## MgNiTi3SnO10 (space group P2/m), (011) surface, slab: large
learned potential, on a structure that it relaxed and DFT didn't results
OH adsorption energy from a machine learning potential (structure relaxed with that potential, not DFT): 1.27 eV